Simulation summary

crystal & symmetry & case & method & remark & result \\
\hline
gas-phase reaction ReF$_{6}$ + HI → ReF$_{5}$I + HF & - & - & transition-state theory with Eckart tunneling on ωB97M-V//ωB97X-D3(BJ) & this method missed its lab check on rates; strong spin-orbit coupling is left out & log10 rate constant (cm3 molecule-1 s-1, 100 °C, high-P limit) -29.8; log10 rate constant (cm3 molecule-1 s-1, 200 °C, high-P limit) -26.3; log10 rate constant (cm3 molecule-1 s-1, 300 °C, high-P limit) -24.0; log10 rate constant (cm3 molecule-1 s-1, 400 °C, high-P limit) -22.3 \\
gaseous Li2(hmds)2(C4H10O)2 in the saturated vapor over solid Li2(hmds)2(C4H10O)2 (C4H10O has SMILES CCOCC) & - & molecular crystal, space group P-4n2, 2 formula units per primitive cell & rev-vdW-DF2 & this method missed its lab check on differences between like compounds; melting and decomposition are ignored; this method overstates metal-organics' vapor pressures, on average over tenfold; a very soft mode may overstate the entropy and pressure; this functional's sublimation energies depend on the pseudopotentials & vapour-phase mole fraction at the temperature where the vapour pressure reaches 1 Torr 0.12 \\
bare Ru(0001) surface & - & C atom (bonded to 3 H and N; one of 4 alike) of intact adsorbed Mo(NtBu)2(NMe2)2, θ = 0.63 nm⁻² & r²SCAN on r²SCAN+rVV10 geometries & partly dissociated, with a bond stretched by over 18% & Q$_{Bader}$ of C (ground state) 0.35 e; q$_{Bader}$(C) with the core hole (hole charge included) -0.76 e; number of electrons gained by the adsorbate on core-hole formation from Bader analysis, which overestimates the charge transfer 0.62; max–min spread in initial-state C 1s chemical shifts among like atoms 0.41 eV \\
c-HfO$_{2}$ (100) slab in vacuum (Fm-3m, 6 cation layers) & - & with 2 adsorbed H$_{2}$O per face in a 25 Å² surface unit cell & LDA on r²SCAN+rVV10 geometries & not checked against measurements & parent bulk phase energy with the monoclinic (P21/c) bulk set to zero 166.0 meV per cation \\
clean (0001) facet of α-Al$_{2}$O$_{3}$ & - & reaction Al(OiPr)2* + iPrOH(g) → Al(OiPr)3* + H* (on O) at a top Al atom (originally bonded to 3 O), lateral cell area of 1.37 nm² & ωB97M-V//r²SCAN+rVV10 & not checked against measurements & reaction energy of the ligand's uptake -3.50 eV \\
the aqueous oxidation of the Si-H bond of SiH2(OH)-H by peracetic acid & - & 3 further explicit waters, etchant at 1 mol/L, multistep oxidation & ωB97M-V/C-PCM//B3LYP-D4 & this method missed its lab check & ΔG$_{RC}$ relative to isolated reactants (T = 25 °C) 20.3 kJ/mol; free energy of activation from the separated reactants to the first transition state at 25 °C (Si–O bond formation with 2 hydrogen transfers) 77.0 kJ/mol; free energy of intermediate 1 (adduct) at 25 °C with respect to the separated reactants 76.3 kJ/mol; second-intermediate free energy referenced to the free reactants (adduct, 25 °C) 31.8 kJ/mol; Gibbs energy of the third transition state relative to the separated reactants (H-O forms, Si-H breaks, O-O breaks and 3 H transfers, 25 °C) 104.7 kJ/mol; ΔG$_{PC}$ relative to isolated reactants (T = 25 °C) -426.5 kJ/mol \\
an α-In2Se3-type monolayer of AlGaSeTe2 (Te-Al-Se-Ga-Te from the bottom) & - & the polar form is the one with its fourfold metal below, in the reversed form with its fourfold metal above, on the polar form's lattice & HSE06 on r²SCAN+rVV10 geometries & not checked against measurements; the polar form is unstable & energy relative to the polar form -337.90 meV per 5-atom cell; electrostatic potential step ΔV (upper minus lower vacuum) 1.490 V \\
(2×1)-reconstructed Si(100) surface with each dimer atom capped by one H & - & Mn atom (in C7H9Mn; bonded to 5 C, and to Si of the surface) of the adsorbed product of the step Si-H* + Mn(EtCp)2 → Si-Mn(EtCp)* + EtCpH, θ = 0.85 nm⁻² & r²SCAN ΔSCF on r²SCAN+rVV10 geometries & not checked against measurements; the free molecule's spin state is unsure; the product may have lower forms; about the mean of a spin-split line; less sure for a transition metal in a compound & initial-state part of the Mn 2p3/2 shift (relative to Mn bonded to 8 C in gaseous Mn(MeCp)(CO)3) 0.17 eV \\
gas-phase reaction Mo(CO)5(PH3) → Mo(CO)5 + PH3 & - & - & PBE0-D3(BJ) & this method missed its lab check & reaction entropy at 298 K and 1 bar 141 J/(mol K) \\
single magnesium adatom at an A-type step, with its square microfacet, on Cu(111) & - & - & transition-state theory on r²SCAN+rVV10 & this method missed its lab check on barriers; only a scale, as the barrier is under 3 kT & per-path rate constant for adatom hopping on the terrace at 25 °C 6.8e+11 s⁻¹; per-path rate constant for adatom hopping on the terrace at 100 °C 8.4e+11 s⁻¹; per-path rate constant for adatom hopping on the terrace at 250 °C 1.1e+12 s⁻¹; per-path rate constant for adatom hopping on the terrace at 400 °C 1.2e+12 s⁻¹ \\
the aqueous cleavage of the Y-O bond of Y(OH)2(H2O)-OSi(OH)3 (a cluster model of a silicate of Y) by HF & - & 3 further explicit waters, etchant at 1 mol/L, a path on which the metal first binds the new group & LC-ωPBE-D3(BJ)/SMD//B3LYP-D4 & this method missed its lab check; the metal has fewer neighbors than in many solids, so may react far more easily than its film; the metal may hold too few waters; ωB97M-V's barriers on metals are below measured ones; forms with a further bridge, which can be much lower, were left out & Δ‡G at 25 °C (greatest increase from the reactants or any preceding local minimum) 32.4 kJ/mol; lg(k/s⁻¹) per bond from Eyring theory at 25 °C and c(etchant) = 1 mol/L 7.1 \\
amorphous SiO$_{2}$ surface with 4.1 fluorine atoms per square nanometer & - & etch step (*O)SiF3 + HF(g) + H2O(g) → *OH + H2O(g) + SiF4(g) (HF breaking the last Si-O back bond, with H2O as the proton's relay; once the site has reacted with 2 HF), four-coordinate Si site, Si-F = 1.56/1.57/1.57 Å and Si-O = 1.60 Å in the initial state, 1.60 Å bond dissociates, 1.45 nm² periodic cell & r²SCAN+rVV10 & one patch of a glass that a learned potential made; one site of one small amorphous model; the saddle covers only part of the step; the saddle may be that of another motion; the surface is metastable, as it has a lower form & Si-F distance at the transition state (a bond that the reaction forms) 1.63 Å; transition-state O-H distance, shorter of the two bonds made 0.96 angstrom; O-H distance at the TS (longer of the two bonds formed) 1.09 angstrom; scissile F–H bond length in the transition structure 2.08 angstrom; scissile O–H bond length in the transition structure 1.41 angstrom; scissile Si–O bond length in the transition structure 1.90 angstrom \\
low-density amorphous InGaZnO$_{4}$ (5.53 g/cm³) & - & In atom (bonded to 5 O; to 6 O without the defect; 2.74 Å from the defect) at an O vacancy with one H 2.5 Å away (charge -1; as H on metal; the missing O was bonded to 4 In; the metals nearest to the vacant site are In at 1.9 Å, In at 2.0 Å, In at 2.5 Å, In at 2.7 Å and Ga at 3.6 Å) & r2SCAN meta-GGA & such values missed their lab check, which had only other elements; a learned potential made the glass; metals trap two of the electrons, and in HSE06 such forms are almost never as stable as charge +1; includes a lasting rearrangement of the glass & ¹¹⁵In quadrupolar coupling constant C_Q 223 MHz; η$_{Q}$ 0.58 \\
N$_{2}$ on clean MgO(100) & - & intact molecule, surface coverage 0.71 nm^-2 & RPBE-D3//r²SCAN+rVV10 & - & adsorption energy, negative when adsorption is favourable -0.15 eV \\
the reaction MoH2Cp2* → MoHCp2* + H* on Mo(110) precovered with 6.8 O per nm² & - & 1.75 nm² cell & rev-vdW-DF2 & - & modulus of the imaginary harmonic frequency of the transition structure on a rigid slab 318 1/cm; net QTAIM charge on the adsorbate in the transition state -1.33 e; zero-point energy correction to the forward activation energy -0.06 eV \\
InAlP2 & P-4m2 & interstitial As, in the growth that favours it most, with chemical potentials relative to the elements of -0.02 eV for As & r²SCAN with HSE06 band edges & a lower state may be missing; an unsure finite-size correction; not checked against measurements & energy of formation for net charge +3 with the electron chemical potential at the VBM 2.10 eV \\
amorphous In-Ga-Zn oxide (In:Ga:Zn = 1:2:1) & - & O atom (bonded to 3 Ga and 1 Zn; 3.10 Å from the defect) at interstitial H (charge +1; as a hydroxyl; nearest metals Ga at 2.4 Å, Ga at 2.5 Å, Zn at 2.9 Å, In at 3.1 Å and Ga at 3.2 Å) & r2SCAN meta-GGA & not checked against measurements; a learned potential made the glass; without the cell's charged background, about 0.2 eV higher per unit of positive charge; with the core hole its sign may differ & initial-state O 1s core-level binding energy shift relative to the O average in the defect-free film -0.04 eV; initial-state oxygen 1s core-electron binding energy minus that of the same atom without the defect 0.01 eV \\
vitreous ZrO$_{2}$ & - & reaction Zr-O + CH3OH → Zr-OCH3 + H-O of one molecule with one Zr-O bond, one 2.18 Å bond taken as a low-product site, its attacked Zr bound to 6 O and its leaving O bound to 4 Zr at 100°, 103° and 106° to the bond & rev-vdW-DF2 on r²SCAN+rVV10 geometries & not checked against measurements; a learned potential made the glass; other bonds change too; the search is unsure in glasses with a metal & energy of the pre-reaction complex relative to the gas-phase molecule and the bare glass 0.49 eV \\
wet-etch intermediate for aqueous H$_{3}$PO$_{4}$-aided hydrolytic cleavage of the Si-O bond in Si(OSiH$_{3}$)$_{2}$(OH)-OH, a cluster model of SiO$_{2}$ & - & 3 further explicit waters, etchant at 1 mol/L, associative path; at this point: adduct & ωB97M-V/SMD//B3LYP-D4 & - & Si-O Wiberg bond order (bond to the leaving group) 0.72; intrinsic atomic orbital partial charge on the central silicon atom 1.88 e; q$_{IAO}$(leaving O) -0.88 e \\
clean GaP (110) & - & neutral S atom on P's site, 1.25 nm² slab cell & r²SCAN+rVV10 & this method missed its lab check; may include the trapping of the dopant's carrier & energy change on moving the atom from the sixth layer to the top layer -1.00 eV; 6th-to-2nd-layer segregation energy, negative when segregation is favoured -0.39 eV; segregation energy from the sixth atomic layer to the third atomic layer, negative if favourable -0.31 eV; E$_{seg}$, 6th → 4th layer (negative if favorable) -0.24 eV \\
hydroxylated anatase TiO2(001), with 4.7 terminal OH per nm² & - & reaction O-Ti(NMe2)3* + OH → O-Ti(NMe2)2(OH)* + NMe2 (ligand's substitution by a radical; following O-H* + Ti(NMe2)4 → O-Ti(NMe2)3* + HNMe2; the grafted Ti is bonded to one O of the surface), 1.28 nm² cell & rev-vdW-DF2//r²SCAN+rVV10 & not checked against measurements; the starting surface has a lower form & reaction energy ΔE, separated reactants → separated products -1.68 eV \\
GaAl$_{3}$P$_{4}$ & P$\bar{4}$3m, No. 215 & carbon at an interstitial site, chemically ordered alloy, growth conditions giving the lowest formation energy, Δμ(C) = 0 eV with respect to elemental C & r²SCAN with HSE06 band edges & a lower state may be missing; the defect may not keep this charge in a larger cell; not checked against measurements & energy of formation for net charge +3 with the electron chemical potential at the VBM 3.91 eV \\
clean (110)-oriented GaAs surface & - & Si atom (in SiH3; bonded to 3 H, and to As of the surface) of the adsorbed product of the step SiH3(NiPr2) → SiH3* + NiPr2*, θ = 0.74 nm⁻² & HSE06 ΔSCF on r²SCAN+rVV10 geometries & not checked against measurements; the product may have lower forms & Si 2p3/2 core-level shift with respect to gaseous SiH$_{3}$(NiPr$_{2}$) (its Si bound to 3 H and N) -0.98 eV \\
Si$_{0.5}$Ge$_{0.5}$(100)-2×1 with one Cl saturating the dangling bond of each dimer atom & - & etch step (*Si)GeCl3 → *SiCl + GeCl2(g) (GeCl2 leaving; once the site has reacted with 2 Cl2), at the Ge that starts bonded to Cl at 2.18, Cl at 2.18, Cl at 2.20, Cl at 2.77 and Si at 2.53 Å, whose 2.18 Å bond breaks, whose 2.53 Å bond breaks, 1.22 nm² cell & r²SCAN+rVV10 & includes the strain of a crowded layer; its k-points omit Γ, so the gap may be too wide; may include the relief of strain in an etched pit; one random arrangement of the alloy; other bonds change too & computed HOMO–LUMO gap of the thin slab after the step (including surface states, any gaseous product removed) 1.52 eV \\